DFT results

formula & symmetry & case & method & result \\
\hline
monoclinic HfZr$_2$TiTe$_8$ (hafnium zirconium titanium telluride) & P2/m, No. 10 & - & r²SCAN+D3(BJ) & DOS near E$_F$ (about ±0.4 eV) 0.325 states/eV per atom \\
rhombohedral intermetallic Ti$_3$Ag$_3$Ir$_2$ & R$\bar{3}$m, No. 166 & - & LDA & DOS near E$_F$ (about ±0.2 eV) 1.013 states/eV per atom \\
Co3Sn2AgIn2 & R3m & - & PET-OMat-S (machine-learned potential) & C44 11.41 GPa; Poisson's ratio from the Hill-averaged bulk and shear moduli 0.378; polycrystalline longitudinal elastic wave velocity v$_l$ 3.227 km s⁻¹; v$_t$ (polycrystal) 1.427 km s⁻¹; Debye temperature from elastic constants 184.9 K \\
trigonal Mn$_6$CAs$_2$ & P$\bar{3}$1m, No. 162 & under 10 GPa & HSE & DOS near E$_F$ (about ±0.2 eV) 0.333 states/eV per atom; spin polarization ratio near the Fermi energy -24.51 %; largest atomic spin magnetic moment 3.582 μ_B \\